Computed values

## rutile WO2 [P42/mnm], (001) surface, 8.0 Å film
PBE results
density of states N(E) averaged over approximately EF ± 0.2 eV: 0.488 states/eV per atom

## NiSi2, (111)-oriented film, film thickness ~9 Å
PBE results
density of states N(E) averaged over approximately EF ± 0.2 eV: 0.335 states/eV per atom

## VNi2, (001)-oriented film, approximately 8 Å thick, with Pt on the outermost Ni sites
LDA (VWN)+SOC results
density of states N(E) averaged over approximately EF ± 0.2 eV: 1.030 states/eV per atom

## TiSbSe2Te2 [Pm, monoclinic]
LDA+SOC results
density of states N(E) averaged over approximately EF ± 0.2 eV: 0.386 states/eV per atom

## ZrTi3N4 [P4/mmm, tetragonal], (110) facet, thickness t = 8.6 Å
PBEsol results
density of states N(E) averaged over approximately EF ± 0.2 eV: 0.451 states/eV per atom

## MnCoNi2B2 [Fmm2, orthorhombic]
PBEsol results
density of states N(E) averaged over approximately EF ± 0.2 eV: 0.843 states/eV per atom
spin polarization near EF: -10.40 %
maximum atom-resolved spin moment: 1.773 μ_B

## WMoSi4 [C2/m, monoclinic], (100) facet, thickness t = 11.8 Å
optB88-vdW results
density of states N(E) averaged over approximately EF ± 0.2 eV: 0.402 states/eV per atom

## TaGe2, (0001)-oriented film, approximately 9 Å thick, with Si on the outermost Ge sites
PBEsol results
density of states N(E) averaged over approximately EF ± 0.2 eV: 0.652 states/eV per atom

## CoPdSi2 [P21, monoclinic]
PBEsol results
density of states N(E) averaged over approximately EF ± 0.2 eV: 0.419 states/eV per atom

## Ru2PtNi [P3m1], (11-20) surface, 4.0 Å film
LDA results
density of states N(E) averaged over approximately EF ± 0.2 eV: 1.816 states/eV per atom
spin polarization near EF: -8.69 %
maximum atom-resolved spin moment: 0.326 μ_B

## Ge6SiC [P3m1, trigonal], (11-20) facet, thickness t = 5.7 Å
r2SCAN results
density of states N(E) averaged over approximately EF ± 0.2 eV: 0.344 states/eV per atom

## WP, (11-20)-oriented film, approximately 10 Å thick, with Sb on the outermost P sites
PBEsol results
density of states N(E) averaged over approximately EF ± 0.2 eV: 0.639 states/eV per atom